* In-Ga-Zn oxide (amorphous, 4:2:3 metal atomic ratio), Zn atom (neighbours O at 1.93, 1.95, 2.02 and 2.05 Å; nearest metal In at 3.04 Å; 2.35 Å from the defect) at interstitial H (charge +1; as a hydroxyl; nearest metals Zn at 2.4 Å, Zn at 2.5 Å, Ga at 2.6 Å, In at 2.7 Å and In at 2.8 Å): DFT-r2SCAN (remark: not checked against measurements; a learned potential made the glass; without the cell's charged background, about 0.2 eV higher per unit of positive charge; with the core hole its sign may differ) initial-state contribution to the Zn 1s binding energy shift from the average over Zn atoms in the defect-free film 0.26 eV, Zn 1s binding energy shift in the initial-state approximation, relative to the same atom without the defect 0.28 eV
* Co (P63/mmc), Mo on Co's site at the basal ⟨a⟩ edge dislocation, Burgers vector 1/3⟨11-20⟩, line along ⟨1-100⟩, glide plane (0001), one defect per 8.7 Å of line: RPBE (remark: the same calculation in r2SCAN missed its lab check in other metals) dislocation binding energy E<sub>b</sub> (E<sub>b</sub> > 0 means attraction) 0.13 eV
* In-Ga-Zn oxide (amorphous, 2:1:1 metal atomic ratio), In atom (bonded to 5 O; 3.48 Å from the defect) at interstitial H (charge +1; as a hydroxyl; nearest metals Ga at 2.5 Å, In at 2.6 Å, In at 2.6 Å, Zn at 2.8 Å and In at 2.9 Å): DFT-r2SCAN (remark: such values missed their lab check, which had only other elements; a learned potential made the glass; the sign means little, as η is near 1) ¹¹⁵In quadrupolar coupling constant C_Q -317 MHz, EFG tensor asymmetry 0.98
* anatase TiO2 with 1 Te for Ti in 16 formula units, stress-free, space group C2, the ideal anatase cell's axes a ≤ b: r2SCAN+rVV10 (remark: this method missed its lab check; functionals give different space groups; the gap is narrow, which makes responses unsure) soft-mode fraction of the ionic dielectric tensor component ε<sub>ion</sub>,aa 0.17, Δε<sub>soft</sub>/ε<sub>ion</sub> along b 0.17, soft-mode fraction of the ionic dielectric constant along c 0.11
* bare α-Al2O3(0001), surface O atom (bonded to 5 Al; 2.1 Å below the adsorbate-free surface's top heavy atom; one of 3 alike) beside reacted SiMeCl3 (split into CH3Cl2Si (on Al and O) and Cl (on Al)), coverage 0.73 per nm²: r2SCAN ΔSCF on r2SCAN+rVV10 geometries (remark: its lab check passed, but had no case like this; other products may be lower) O 1s BE (vs. E<sub>vac</sub> of the adsorbate-free surface, one-point calibration to experiment) 535.95 eV, O 1s chemical shift referenced to the substrate's own O 1s line 0.61 eV, initial-state O 1s chemical shift referenced to the substrate signal 0.67 eV, final-state component of the O 1s CLS (referenced to the substrate line) -0.06 eV
* wurtzite GaN with B on 16.7% of the cation sites, (0001) film at -1% biaxial strain, one quasi-random Ga40B8N48 cell, uniform polarization reversal through the layered hexagonal structure: DFT-PBEsol half the switched polarization along c 145.9 μC/cm2
* AlN (wurtzite), Yb content 8.33% of cation sites, fully relaxed, single Al<sub>44</sub>Yb<sub>4</sub>N<sub>48</sub> SQS: r2SCAN+rVV10 calculated density 4.075 g/cm³, effective polar phonon frequency for E ⊥ c 647 cm-1, effective polar phonon frequency along the c axis 577 cm-1
* gaseous CdBr2, name: cadmium dibromide: binary-encounter-Bethe (BEB) theory on Hartree-Fock orbitals with an ωB97M-V threshold (remark: not checked against measurements) k<sub>iz</sub> (Maxwellian, T<sub>e</sub> = 2 eV) 3.7e-16 m³/s, k<sub>iz</sub> (Maxwellian, T<sub>e</sub> = 3 eV) 3.1e-15 m³/s, k<sub>iz</sub> (Maxwellian, T<sub>e</sub> = 5 eV) 2e-14 m³/s, k<sub>iz</sub> (Maxwellian, T<sub>e</sub> = 10 eV) 9.4e-14 m³/s
* methylated amorphous SiO2 (a model of SiOCH), with 2.8 Si-CH3 and 1.4 OH per nm², diethyl disulfide adsorbed, 1.45 nm² cell: transition-state theory on r2SCAN+rVV10 (remark: not checked against measurements; one patch of a glass that a learned potential made; the slab may have a lower form) molecular desorption activation energy from the local Arrhenius slope at 250 °C 0.63 eV, log₁₀ of the Arrhenius prefactor for desorption of the intact molecule, in s⁻¹, at 250 °C 17.0, decadic logarithm of the molecular desorption rate constant in s⁻¹ at 150 °C 9.5, decadic logarithm of the molecular desorption rate constant in s⁻¹ at 250 °C 11.0, decadic logarithm of the molecular desorption rate constant in s⁻¹ at 350 °C 12.0, decadic logarithm of the molecular desorption rate constant in s⁻¹ at 450 °C 12.6
* wurtzite Zn0.67Mg0.33O with Sn on 2.08% of the cation sites and compensating vacancies on 2.08% of the cation sites, stress-free, one quasi-random Zn30Mg16SnO48 cell, uniform polarization reversal through the layered hexagonal structure: DFT-PBEsol (remark: not checked against measurements) polarization switching barrier 28.8 meV per formula unit, reaction energy of polarization switching, E<sub>final</sub> − E<sub>initial</sub>, without dopant rearrangement 2.5 meV per formula unit, half the switched polarization along c 74.0 μC/cm2
* polar orthorhombic (Pca21) Hf0.5Zr0.5O2 with Sc on 18.8% of the cation sites and compensating vacancies on 4.69% of the O sites, stress-free, one quasi-random Hf13Zr13Sc6O61 cell: DFT-HSE06 (remark: not checked against measurements; the polar phase is strongly distorted; a more distorted form of the stress-free polar phase is lower) cell parameter a 5.185 angstrom, b-axis lattice constant 5.058 angstrom, c-axis length 5.082 angstrom
* lone Mn ad-atom on Ru(0001): transition-state theory on RPBE with r2SCAN+rVV10's prefactor (remark: the same calculation in r2SCAN+rVV10 missed its lab check on barriers) hopping rate per path in the easiest direction at 25 °C 4.9e+09 s⁻¹, hopping rate per path in the easiest direction at 100 °C 1.7e+10 s⁻¹, hopping rate per path in the easiest direction at 250 °C 6.8e+10 s⁻¹
* CaF2-type NiSi<sub>2</sub>, substitutional P on the Ni site (P<sub>Ni</sub>): DFT-PBEsol (remark: not checked against measurements) elastic dipole P, with P<sub>ij</sub> = P δ<sub>ij</sub> (positive for expansion of the host) 8.5 eV
* Si(001)-(2×1)-H surface, one C atom located just below the surface reaction site, reaction PH3(g) + H* → PH2* + H2(g) (exchange with a surface group; the two bonds swap partners) at a surface Si atom, surface cell area 2.36 nm²: transition-state theory on ωB97M-V//r2SCAN+rVV10 with a CCSD(T) cluster correction (remark: not checked against measurements) log10 of the rate in s⁻¹ per unoccupied site for gas-phase reactant at 1 Torr crossing the barrier at 400 °C -13.3, log10 of the rate in s⁻¹ per unoccupied site for gas-phase reactant at 1 Torr crossing the barrier at 600 °C -9.5, log10 of the rate in s⁻¹ per unoccupied site for gas-phase reactant at 1 Torr crossing the barrier at 800 °C -7.1, log10 of the rate in s⁻¹ per unoccupied site for gas-phase reactant at 1 Torr crossing the barrier at 1000 °C -5.4, log10 k<sub>ads</sub>→TS (k in s⁻¹) at 400 °C -5.7
* C interstitial at the asymmetric Σ75 (3 -4 0)/(2 -11 10) GB (θ = 52.2°) in CsCl-structured RuAl, MLIP stability rank 113/125 (rank 1 most stable), solute coverage 0.75 atoms/nm²: DFT-r2SCAN (remark: not checked against measurements) ΔE<sub>seg</sub> relative to the lowest-energy bulk site in RuAl (negative values favor segregation) 1.15 eV
* monoclinic ZrO2 (P21/c), Os on Zr's site, net spin 3 μB at charge +1 and 2 μB at charge 0: HISS (remark: the host also self-traps holes; such barriers missed their lab check, and real ones can be far lower) classical barrier to hole trapping by the defect in charge state 0, from configuration-coordinate curves 1.51 eV, Marcus barrier height for hole trapping at the defect with charge 0 1.33 eV
* gas-phase dissociation IrCp(PMe3)⁻ → IrCp⁻ + PMe3: ωB97M-V//ωB97X-D3(BJ) (remark: not checked against measurements) reaction energy for dissociation at 0 K 2.43 eV
* In-Ga-Zn oxide (amorphous, 1:1:4 metal atomic ratio), O atom (neighbours Zn at 1.86 Å (which has 4 O), Zn at 1.89 Å (4 O), In at 2.08 Å (5 O)), melt-quench model no. 4, without defects, 1 eV smearing, energy calibration from the experimental ZnO peak position: r2SCAN with half a core hole (remark: not checked against measurements; a learned potential made the glass) O K-edge absorption cross section at the 1st of 2 peaks 1.04 Mb, X-ray absorption cross-section σ at the 2nd of 2 O K-edge peaks 0.41 Mb
* InGaZnO<sub>4</sub> in the amorphous state, Ga atom (bonded to 4 O at 1.83 to 1.88 Å), quenched structure 4, no defects: HSE06 on r2SCAN geometries (remark: such values missed their lab check; a learned potential made the glass) ⁷¹Ga quadrupolar coupling constant C_Q 16.1 MHz
* the gas-phase oxidative addition Pt(acac)2 + Si2H6 → Pt(SiH3)2(acac)2, acac: acetylacetonate: r2SCAN-D4//ωB97X-D3(BJ) (remark: the same calculation in ωB97M-V missed its lab check on activation energies) activation enthalpy at 298 K relative to the separated reactants on the singlet surface 91.2 kJ/mol
* gas-phase reaction Ti(SiH3)(NMe2)3 → Ti(NMe2)3 + SiH3: ωB97M(2)//PBE0-D3(BJ) (remark: not checked against measurements) BDE at 298 K 255.3 kJ/mol
* Be-doped polar orthorhombic Hf<sub>0.5</sub>Zr<sub>0.5</sub>O<sub>2</sub> (Pca2₁) with Be on 3.12% of cation sites and charge-compensating vacancies on 1.56% of O sites, fully relaxed (zero stress), one Zr<sub>16</sub>Hf<sub>15</sub>BeO<sub>63</sub> SQS realization, single ferroelectric domain, Voigt axes 1 ∥ long lattice vector and 3 ∥ P counted from fluorite: DFT (LDA) (remark: not checked against measurements) second-order elastic constant C44 85 GPa, second-order elastic constant C55 83 GPa, second-order elastic constant C66 119 GPa
* Al (Fm-3m, No. 225), Sb_Al at the (111) CTB, relative to the bulk site: RPBE on rescaled r2SCAN geometries (VASP) (remark: not checked against measurements) segregation energy in a hexagonally stacked layer 0.0 Å from the fault centre -0.103 eV, relative energy of the site with local cubic stacking at a distance of 2.3 Å from the middle of the fault -0.028 eV
* isolated O adatom on an unsupported GaSe monolayer: dielectric-dependent range-separated hybrid r2SCAN (remark: the same atoms are lower as another defect; a charge is only barely stable; such values missed their lab check) transition level ε(0/−) measured from the VBM 3.55 eV, transition level ε(0/−) measured down from the CBM 0.19 eV, absolute (0/-1) transition level (vacuum level = 0) -3.25 eV, transition level ε(−/2−) measured from the VBM 3.61 eV, transition level ε(−/2−) measured down from the CBM 0.13 eV, absolute (-1/-2) transition level (vacuum level = 0) -3.18 eV
* CH<sub>4</sub> on a NiSi(010) surface terminated by both Ni and Si atoms (indexed with b < a < c): detailed balance with unit sticking on optB88-vdW//rev-vdW-DF2 (remark: the same calculation in rev-vdW-DF2 missed its lab check on binding energies) base-10 logarithm of the desorption rate constant in s⁻¹ at 200 °C 11.1, base-10 logarithm of the desorption rate constant in s⁻¹ at 300 °C 11.2, base-10 logarithm of the desorption rate constant in s⁻¹ at 400 °C 11.2
* zinc-blende SiGe (F-43m), vacancy of Ge next to a vacancy of Si, an ordered alloy, charge +1, spin 1/2, about Cs symmetry, nucleus: Si with 4 Ge at 2.40 to 2.41 Å, 3.92 Å from the atom with the most spin: DD-PBE0 on HSE06 geometries net spin within the atom's Voronoi cell 0.034 electrons
* (111) surface of silicon with one H atop every top-layer Si atom, etch step (*Si)SiH2(OH) + HF(g) → *SiH + SiH2F(OH)(g) (HF breaking the last Si-Si back bond), surface unit cell of 1.15 nm²: r2SCAN+rVV10 d(Si–H) of the new bond in the product 1.50 angstrom
* Rh (Fm-3m, No. 225), free-standing (110) nanofilm (thickness 0.67 nm), thickness: 5 atomic layers, top-side adsorbate: ordered H at 9.8 atoms/nm², temperature: 300 K, transport direction: [1-10]: RPBE on rescaled r2SCAN geometries (remark: not checked against measurements; functionals differ widely on its moments) width-normalised Sharvin conductance G<sub>Sh</sub>/W 13.4 G₀/nm, ballistic conductance normalised to cross-sectional area 1.53 ×10¹⁵ S/m², ballistic conductance per unit area normalised by its bulk value 0.676, bulk-normalized conductivity (CRTA, same τ as bulk) 0.508, G<sub>bal</sub>/G<sub>bal</sub>,clean along the same crystal direction 0.897
* the 180° domain wall on (11-20) in wurtzite Al0.833Sc0.167N, the armchair inversion boundary, one random arrangement of 240 sites: LDA on r2SCAN+rVV10 geometries (remark: not checked against measurements) domain wall energy per unit area 259 mJ/m², mean E<sub>b</sub> for domain wall motion by one step, wall kept flat 236 mJ/m²
* gas-phase dissociative ionization e⁻ + SiMeI2 → SiI2⁺ + CH3 + 2 e⁻: PBE0-D3(BJ)//ωB97X-D3(BJ) (remark: not checked against measurements) 0 K thermochemical limit for the reaction 10.80 eV
* gas-phase reaction of Rh(CH<sub>2</sub>CHCH<sub>2</sub>)(CO) with HCl giving the oxidative-addition product RhH(CH<sub>2</sub>CHCH<sub>2</sub>)Cl(CO): ωB97M-V//ωB97X-D3(BJ) (remark: this method missed its lab check on transition metals' reaction enthalpies) molar reaction enthalpy Δ<sub>r</sub>H at T = 298 K -102.0 kJ/mol, molar Gibbs energy change on reaction at 100 °C and a pressure of 1 bar -48.7 kJ/mol, molar Gibbs energy change on reaction at 200 °C and a pressure of 1 bar -34.3 kJ/mol, molar Gibbs energy change on reaction at 300 °C and a pressure of 1 bar -19.9 kJ/mol, molar Gibbs energy change on reaction at 400 °C and a pressure of 1 bar -5.6 kJ/mol
* gas-phase reaction SiH2Me2 + NH3 → SiH2Me(NH2) + CH4: ωB97M-V//PBE0-D3(BJ) (remark: not checked against measurements; the barrier from the reactants' complex may be much higher) enthalpy of activation at 298 K (one step, relative to separated reactants) 205.9 kJ/mol, ΔG‡ (298 K, 1 bar), one step, relative to separated reactants 246 kJ/mol, ΔG‡ (500 K, 1 bar), one step, relative to separated reactants 274 kJ/mol, ΔG‡ (700 K, 1 bar), one step, relative to separated reactants 302 kJ/mol